Calculated properties

Q: What does r²SCAN+rVV10 give for a Si atom (in SiH3; bonded to 3 H, and to Si of the surface) of reacted Si2H6 (split into SiH3 (on Si) and ClH3Si (with Cl from the slab, with no bond to the surface)) on Si(111) with a full monolayer of Cl, one bound to each top Si atom (adsorption density 0.87 nm⁻²) (remark: other products may be lower)?
A: The internuclear distance of the silicon-hydrogen bond is 1.48 angstrom, the distance from Si to the surface Si atom it is bonded to is 2.37 angstrom and the height relative to the topmost heavy atom of the surface before adsorption is 0.4 angstrom.